First-principles data

Task: estimate the DFT-r2SCAN result for Sn2PbSi5 (P-42m) (on the lattice of Sn2GeSi5).
Answer: lowest optical-branch frequency at the BZ center (negative for an imaginary mode) 47.85 cm-1

Task: estimate the SevenNet-l3i5 (machine-learned potential) result for ordered YTe0.5S0.5 (R-3m).
Answer: formation energy -1.69 eV per atom